DFT results

* Xe (P63/mmc): rVV10 energy relative to the fcc structure -0.04 meV/atom